First-principles data

The (0001) surface of Ti2AlC MAX phase (P63/mmc) was studied in r2SCAN meta-GGA, where its surface energy σ equals 2.16 J/m^2.

The (043) surface of gallium titanium oxide Ga2TiO5 (Cmcm, no. 63) was studied in r2SCAN meta-GGA, where its surface energy σ equals 1.00 J/m^2.

The (111) surface of lead hafnium zirconium oxide PbHf4Zr3O16 (P1, no. 1) was studied in r2SCAN meta-GGA, where its surface energy σ equals 1.25 J/m^2.

The (010) surface of CsGdZnSe3 (Cmcm) (another cut) was studied in r2SCAN+rVV10, where its surface energy σ equals 0.47 J/m^2.

Within r2SCAN meta-GGA, the (111) surface of CuScO3 (Pnma) is found to have a surface energy σ of 1.45 J/m^2.

Within r2SCAN meta-GGA, the (001) surface of thallium silver sulfide TlAg47S24 (Amm2, no. 38) is found to have a surface energy σ of 0.27 J/m^2.

Within r2SCAN meta-GGA, the (001) surface of Pb2As2O7 (C2, no. 5) is found to have a surface energy σ of 0.27 J/m^2.

The (010) surface of iron rhenium oxide FeReO5 (Cc, no. 9) was studied in r2SCAN+U+rVV10, where its surface energy σ equals 0.53 J/m^2.